Computed values

Task: estimate the PET-OMat-S (machine-learned potential) result for L21 SnFe2Ti.
Answer: lowest optical phonon frequency at Γ (imaginary shown as negative) 226.6 cm⁻¹

Task: estimate the MACE-MPA-0 (machine-learned potential) result for TiNbTa4C3 [No. 156].
Answer: lowest optical phonon frequency at Γ (imaginary shown as negative) 46.42 cm⁻¹